Calculated properties

r2SCAN-D4/SMD//B3LYP-D4 run on aqueous reaction Si(NH2)2(OH)-N(SiH3)2 + H2F3⁻ (Si–N scission, SiN_x cluster model), associative pathway, 3 additional explicit waters, etchant concentration 1 mol/L (remark: this method missed its lab check; the change with temperature is unreliable; probably overstates the barrier, as another protonated group would leave first; ωB97M-V's Si-N barriers are far below those from measured etch rates) finished: decadic logarithm of the Eyring–Polanyi rate per bond in s⁻¹ at 80 °C with etchant at 1 mol dm⁻³ = 1.8
PBE0-D3(BJ)/SMD//B3LYP-D4 run on the aqueous oxidation of the Ge-Ge bond of GeH(GeH3)2-GeH3 (a cluster model of germanium) by H2O2 with NH3, 3 further explicit waters, etchant at 1 mol/L, its parts already together, one-step oxidation (remark: this method missed its lab check; the change with temperature is unreliable; ωB97M-V's barriers for Ge and SiGe are far above those from measured etch rates) finished: decadic logarithm of the Eyring–Polanyi rate per bond in s⁻¹ at 80 °C with the pre-formed etchant complex at 1 mol dm⁻³ = -8.1
PBE0-D3(BJ)/SMD//B3LYP-D4 run on aqueous oxidation of the Ge-Ge bond of GeH-Ge at a corner of a ten-atom cage cut from germanium and capped with H, as on a (111) face (a cluster model of germanium) by H2O2, microsolvated by 3 additional waters, 1 mol/L etchant, concerted oxidation (remark: this method missed its lab check; the change with temperature is unreliable; B3LYP-D4 and ωB97M-V disagree, so the saddle may be misplaced; ωB97M-V's barriers for Ge and SiGe are far above those from measured etch rates) finished: decadic logarithm of the Eyring–Polanyi rate per bond in s⁻¹ at 80 °C with etchant at 1 mol dm⁻³ = -10.7
r2SCAN-D4/SMD//B3LYP-D4 run on the aqueous cleavage of the Si-O bond of Si(OH)3-OSi(OH)2F (a cluster model of SiO2) by HF with H3O⁺, 3 further explicit waters, etchant at 1 mol/L, its parts already together, associative path (remark: this method missed its lab check; the change with temperature is unreliable; a lower path may exist) finished: decadic logarithm of the Eyring–Polanyi rate per bond in s⁻¹ at 80 °C with the pre-formed etchant complex at 1 mol dm⁻³ = 3.0
DLPNO-CCSD(T)/CBS//B3LYP-D4 plus ωB97M-V/SMD solvation run on aqueous oxidation of the Si-Si bond of SiF3-SiH2CH3 (a cluster model of carbon-doped silicon) by H2O2, stepwise oxidative pathway, 1 M etchant, 3 added explicit waters (remark: this method missed its lab check; the change with temperature is unreliable) finished: decadic logarithm of the Eyring–Polanyi rate per bond in s⁻¹ at 80 °C with etchant at 1 mol dm⁻³ = 0.1
LC-ωPBE-D3(BJ)/SMD//B3LYP-D4 run on Si–O bond-breaking reaction of the OH⁻ anion with the silylated oxide or low-κ film model cluster Si(C2H5)(CH3)2-OSiH3 in water, associative pathway, 3 additional explicit waters, etchant concentration 1 mol/L (remark: this method missed its lab check; the change with temperature is unreliable) finished: decadic logarithm of the Eyring–Polanyi rate per bond in s⁻¹ at 80 °C with etchant at 1 mol dm⁻³ = -0.6
PBE0-D3(BJ)/SMD//B3LYP-D4 run on F⁻-induced Sc–O bond scission in the Sc2O3 model cluster Sc(OH)F(H2O)-OSc(OH)2(H2O) in water, microsolvated by 3 extra waters, 1 mol/L etchant, metal binds the entering ligand first (remark: this method missed its lab check; the change with temperature is unreliable; the metal has fewer neighbors than in many solids, so may react far more easily than its film; the metal may hold too few waters; ωB97M-V's barriers on metals are below measured ones; forms with a further bridge, which can be much lower, were left out) finished: decadic logarithm of the Eyring–Polanyi rate per bond in s⁻¹ at 80 °C with etchant at 1 mol dm⁻³ = 6.6
PBE0-D3(BJ)/SMD//B3LYP-D4 run on H3PO4-assisted hydrolysis of the Si–H bond of the silicon cluster model Si(SiH3)F2-H in aqueous solution, associative pathway, 3 additional explicit waters, etchant concentration 1 mol/L (remark: this method missed its lab check; the change with temperature is unreliable) finished: decadic logarithm of the Eyring–Polanyi rate per bond in s⁻¹ at 80 °C with etchant at 1 mol dm⁻³ = 2.8, decadic logarithm of the Eyring–Polanyi rate per bond in s⁻¹ at 160 °C with etchant at 1 mol dm⁻³ = 2.9
r2SCAN-D4/SMD//B3LYP-D4 run on the aqueous cleavage of the Al-O bond of Al(OH)F(H2O)-OAl(OH)2(H2O) (a cluster model of Al2O3) by H2O2 (keeping its O-O bond), 3 further explicit waters, etchant at 1 mol/L, a path on which the metal first binds the new group (remark: this method missed its lab check; the change with temperature is unreliable; the metal has fewer neighbors than in many solids, so may react far more easily than its film; the metal may hold too few waters; ωB97M-V's barriers on metals are below measured ones; forms with a further bridge, which can be much lower, were left out) finished: decadic logarithm of the Eyring–Polanyi rate per bond in s⁻¹ at 80 °C with etchant at 1 mol dm⁻³ = 6.0
LC-ωPBE-D3(BJ)/SMD//B3LYP-D4 run on the aqueous cleavage of the Si-O bond of Si(GeH3)3-OH (a cluster model of SiGe) by HF2⁻, 3 further explicit waters, etchant at 1 mol/L, associative path (remark: this method missed its lab check; the change with temperature is unreliable) finished: decadic logarithm of the Eyring–Polanyi rate per bond in s⁻¹ at 80 °C with etchant at 1 mol dm⁻³ = 3.5
ωB97M-V/C-PCM//B3LYP-D4 run on OH⁻-induced Si–Si cleavage of Si(OH)3-SiH(SiH3)2 in water (cluster model for Si), associative pathway, 3 additional explicit waters, etchant concentration 1 mol/L (remark: this method missed its lab check; the change with temperature is unreliable) finished: decadic logarithm of the Eyring–Polanyi rate per bond in s⁻¹ at 80 °C with etchant at 1 mol dm⁻³ = 5.5
PBE0-D3(BJ)/SMD//B3LYP-D4 run on aqueous-phase Si-H oxidation of SiF3-H by H2O2 with HCl, 3 additional explicit water molecules, 1 M preassociated etchant, stepwise oxidation (remark: this method missed its lab check; the change with temperature is unreliable) finished: decadic logarithm of the Eyring–Polanyi rate per bond in s⁻¹ at 80 °C with the pre-formed etchant complex at 1 mol dm⁻³ = -0.3
PBE0-D3(BJ)/SMD//B3LYP-D4 run on the aqueous oxidation of the Ge-Ge bond of GeH(SiH3)2-GeH3 (a cluster model of SiGe) by peracetic acid, 3 further explicit waters, etchant at 1 mol/L, one-step oxidation (remark: this method missed its lab check; B3LYP-D4 and ωB97M-V disagree, so the saddle may be misplaced; ωB97M-V's barriers for Ge and SiGe are far above those from measured etch rates) finished: decadic logarithm of the Eyring–Polanyi rate per bond in s⁻¹ at 25 °C with etchant at 1 mol dm⁻³ = -10.2
r2SCAN-D4/SMD//B3LYP-D4 run on H2SO4-mediated Zr–O bond scission in the ZrO2 model cluster Zr(OH)3-OZr(OH)3 in water, route starting with metal binding of the new group, in 1 M pre-associated etchant with 3 extra explicit solvent waters (remark: this method missed its lab check; the change with temperature is unreliable; the metal has fewer neighbors than in many solids, so may react far more easily than its film; the metal may hold too few waters; ωB97M-V's barriers on metals are below measured ones; forms with a further bridge, which can be much lower, were left out) finished: decadic logarithm of the Eyring–Polanyi rate per bond in s⁻¹ at 80 °C with the pre-formed etchant complex at 1 mol dm⁻³ = 5.5, decadic logarithm of the Eyring–Polanyi rate per bond in s⁻¹ at 160 °C with the pre-formed etchant complex at 1 mol dm⁻³ = 6.8
DLPNO-CCSD(T)/CBS//B3LYP-D4 plus ωB97M-V/SMD solvation run on the aqueous cleavage of the In-P bond of In(OH)2(H2O)-PH2 (a cluster model of InP) by HF, no further explicit waters, etchant at 1 mol/L, a path on which the metal first binds the new group (remark: this method missed its lab check; the metal has fewer neighbors than in many solids, so may react far more easily than its film; the metal may hold too few waters; ωB97M-V's barriers on metals are below measured ones) finished: decadic logarithm of the Eyring–Polanyi rate per bond in s⁻¹ at 25 °C with etchant at 1 mol dm⁻³ = -6.8
LC-ωPBE-D3(BJ)/SMD//B3LYP-D4 run on H3PO4-mediated Si–O bond scission in the SiO2 model cluster Si(OH)F2-OSiH3 in water, no additional explicit H2O molecules, 1 mol/L etchant, associative route (remark: this method missed its lab check; the change with temperature is unreliable) finished: decadic logarithm of the Eyring–Polanyi rate per bond in s⁻¹ at 80 °C with etchant at 1 mol dm⁻³ = 3.4, decadic logarithm of the Eyring–Polanyi rate per bond in s⁻¹ at 160 °C with etchant at 1 mol dm⁻³ = 3.5
ωB97M-V/C-PCM//B3LYP-D4 run on H2O2-induced oxidation in water of the Si–Ge linkage in a SiF3–Ge(SiH3)3 cluster representing SiGe, stepwise oxidative pathway, 1 M etchant, 3 added explicit waters (remark: this method missed its lab check; the change with temperature is unreliable; ωB97M-V's barriers for Ge and SiGe are far above those from measured etch rates) finished: decadic logarithm of the Eyring–Polanyi rate per bond in s⁻¹ at 80 °C with etchant at 1 mol dm⁻³ = 1.3
LC-ωPBE-D3(BJ)/SMD//B3LYP-D4 run on aqueous acid etch step on an oxidized Ti nitride surface (cluster TiF3-NHTi(OH)3, Ti-N bond hydrolyzed with H3O⁺), 3 extra explicit H2O, [etchant] = 1 M, hydrolysis pathway (remark: this method missed its lab check; the change with temperature is unreliable; the metal has fewer neighbors than in many solids, so may react far more easily than its film; the metal may hold too few waters; ωB97M-V's barriers on metals are below measured ones; forms with a further bridge, which can be much lower, were left out) finished: decadic logarithm of the Eyring–Polanyi rate per bond in s⁻¹ at 80 °C with etchant at 1 mol dm⁻³ = 5.9, decadic logarithm of the Eyring–Polanyi rate per bond in s⁻¹ at 160 °C with etchant at 1 mol dm⁻³ = 7.2
ωB97M-V/C-PCM//B3LYP-D4 run on H2O2-mediated Ga–O bond scission in the Ga2O3 model cluster GaCl2(H2O)-OGa(OH)2(H2O) in water without cleavage of the etchant's O–O bond, microsolvated by 3 extra waters, 1 mol/L etchant, metal binds the entering ligand first (remark: this method missed its lab check; the change with temperature is unreliable; the metal has fewer neighbors than in many solids, so may react far more easily than its film; the metal may hold too few waters; ωB97M-V's barriers on metals are below measured ones; forms with a further bridge, which can be much lower, were left out) finished: decadic logarithm of the Eyring–Polanyi rate per bond in s⁻¹ at 80 °C with etchant at 1 mol dm⁻³ = 8.2
DLPNO-CCSD(T)/CBS//B3LYP-D4 plus ωB97M-V/SMD solvation run on B-O bond-breaking reaction in wet etching of borosilicate glass (modeled as a B(OH)2-OSi(OH)3 cluster) by aqueous HF2⁻, 1 extra explicit H2O, etchant concentration 1 mol/L, stepwise via adduct (remark: this method missed its lab check; the change with temperature is unreliable; with so few waters the barrier may be far off) finished: decadic logarithm of the Eyring–Polanyi rate per bond in s⁻¹ at 80 °C with etchant at 1 mol dm⁻³ = 4.0
PBE0-D3(BJ)/SMD//B3LYP-D4 run on cleavage of the Si–Ge bond by aqueous OH⁻ in the Si(OH)2F-GeH3 cluster model of SiGe, associative pathway, 3 additional explicit waters, etchant concentration 1 mol/L (remark: this method missed its lab check; the change with temperature is unreliable; ωB97M-V's barriers for Ge and SiGe are far above those from measured etch rates) finished: decadic logarithm of the Eyring–Polanyi rate per bond in s⁻¹ at 80 °C with etchant at 1 mol dm⁻³ = 4.7
LC-ωPBE-D3(BJ)/SMD//B3LYP-D4 run on cleavage of the Si–C bond in SiF3-CH3, a molecular model of low-k organosilicate glass, by the F⁻ ion in water, associative pathway, 6 additional explicit waters, etchant concentration 1 mol/L (remark: this method missed its lab check; the change with temperature is unreliable) finished: decadic logarithm of the Eyring–Polanyi rate per bond in s⁻¹ at 80 °C with etchant at 1 mol dm⁻³ = -6.2
LC-ωPBE-D3(BJ)/SMD//B3LYP-D4 run on H2O2-induced oxidation in water of the Si–Ge linkage in a SiH2(GeH3)–GeH3 cluster representing SiGe, no further explicit waters, etchant at 1 mol/L, one-step oxidation (remark: this method missed its lab check; the change with temperature is unreliable; ωB97M-V's barriers for Ge and SiGe are far above those from measured etch rates) finished: decadic logarithm of the Eyring–Polanyi rate per bond in s⁻¹ at 80 °C with etchant at 1 mol dm⁻³ = -14.9
DLPNO-CCSD(T)/CBS//B3LYP-D4 plus ωB97M-V/SMD solvation run on the aqueous oxidation of the Si-Si bond of SiH2(NH2)-SiH3 (a cluster model of silicon-rich nitride) by HO2⁻, 3 further explicit waters, etchant at 1 mol/L, multistep oxidation (remark: this method missed its lab check; the change with temperature is unreliable; probably overstates the barrier, as another protonated group would leave first) finished: decadic logarithm of the Eyring–Polanyi rate per bond in s⁻¹ at 80 °C with etchant at 1 mol dm⁻³ = 5.0
ωB97M-V/C-PCM//B3LYP-D4 run on silicon cluster Si(SiH3)2F-H: Si-H cleavage by acid hydrolysis with aqueous H3O⁺, associative pathway, 3 additional explicit waters, etchant concentration 1 mol/L (remark: this method missed its lab check; the change with temperature is unreliable; probably too high, as the hydronium must stay beside the bond) finished: decadic logarithm of the Eyring–Polanyi rate per bond in s⁻¹ at 80 °C with etchant at 1 mol dm⁻³ = -6.0, decadic logarithm of the Eyring–Polanyi rate per bond in s⁻¹ at 160 °C with etchant at 1 mol dm⁻³ = -4.2
PBE0-D3(BJ)/SMD//B3LYP-D4 run on rupture of the Si–N linkage of Si(NH2)3–NH2 (a molecular model of silicon nitride) by H3PO4 and H3O⁺ acting together in water, explicit solvation by 3 extra waters, 1 molar etchant in preassociated form, associative channel (remark: this method missed its lab check; the change with temperature is unreliable; ωB97M-V's Si-N barriers are far below those from measured etch rates) finished: decadic logarithm of the Eyring–Polanyi rate per bond in s⁻¹ at 80 °C with the pre-formed etchant complex at 1 mol dm⁻³ = 4.3, decadic logarithm of the Eyring–Polanyi rate per bond in s⁻¹ at 160 °C with the pre-formed etchant complex at 1 mol dm⁻³ = 6.1
LC-ωPBE-D3(BJ)/SMD//B3LYP-D4 run on oxidative attack of aqueous HO2⁻ on the Si–Ge bond of the Si(OH)3–Ge(GeH3)3 cluster model of SiGe, stepwise oxidative pathway, 1 M etchant, 3 added explicit waters (remark: this method missed its lab check; the change with temperature is unreliable; a structure keeps a stray imaginary mode; ωB97M-V's barriers for Ge and SiGe are far above those from measured etch rates) finished: decadic logarithm of the Eyring–Polanyi rate per bond in s⁻¹ at 80 °C with etchant at 1 mol dm⁻³ = 5.6
PBE0-D3(BJ)/SMD//B3LYP-D4 run on the aqueous cleavage of the Si-O bond of SiF3-OGa(OH)2(H2O) (a cluster model of a silicate of Ga) by H3PO4, 3 further explicit waters, etchant at 1 mol/L, associative path (remark: this method missed its lab check; the change with temperature is unreliable; the metal has fewer neighbors than in many solids, so may react far more easily than its film; the metal may hold too few waters; forms with a further bridge, which can be much lower, were left out) finished: decadic logarithm of the Eyring–Polanyi rate per bond in s⁻¹ at 80 °C with etchant at 1 mol dm⁻³ = 7.6, decadic logarithm of the Eyring–Polanyi rate per bond in s⁻¹ at 160 °C with etchant at 1 mol dm⁻³ = 7.1
ωB97M-V/C-PCM//B3LYP-D4 run on silicon cluster Si(SiH3)2(OH)-H: Si-H cleavage by acid hydrolysis with aqueous H3O⁺, microsolvated by 3 additional H2O, c(etchant) = 1 mol/L, direct path without an adduct (remark: this method missed its lab check; the change with temperature is unreliable; probably too high, as the hydronium must stay beside the bond) finished: decadic logarithm of the Eyring–Polanyi rate per bond in s⁻¹ at 80 °C with etchant at 1 mol dm⁻³ = -6.2, decadic logarithm of the Eyring–Polanyi rate per bond in s⁻¹ at 160 °C with etchant at 1 mol dm⁻³ = -4.3
ωB97M-V/C-PCM//B3LYP-D4 run on HCl-mediated Cd–Se bond scission in the CdSe model cluster Cd(OH)(H2O)2-SeH in water, route starting with metal binding of the new group, in 1 M pre-associated etchant with 3 extra explicit solvent waters (remark: this method missed its lab check; the change with temperature is unreliable; the metal has fewer neighbors than in many solids, so may react far more easily than its film; the metal may hold too few waters; ωB97M-V's barriers on metals are below measured ones) finished: decadic logarithm of the Eyring–Polanyi rate per bond in s⁻¹ at 80 °C with the pre-formed etchant complex at 1 mol dm⁻³ = 5.8